Computed values

clean Al(100) surface after uptake of 12.6 F atoms/nm², removal of one surface atom as Al(g), A = 1.27 nm² per surface cell; r2SCAN+rVV10 (remark: not checked against measurements; a rebuilt layer, which a real surface needn't reach; an upper bound); removal energy at the easiest site found, with any ligands taken from the surface: 4.29 eV